DFT results

HfO(SO4) (space group C2/c) was studied in DFT-r2SCAN, where its theoretical min. direct gap equals 5.17 eV and its theoretical SOC-corrected band gap equals 5.12 eV.
Within DFT-r2SCAN, BiSbTeO6 (space group P-31c, no. 163) is found to have a theoretical min. direct gap of 1.73 eV and a theoretical SOC-corrected band gap of 1.33 eV.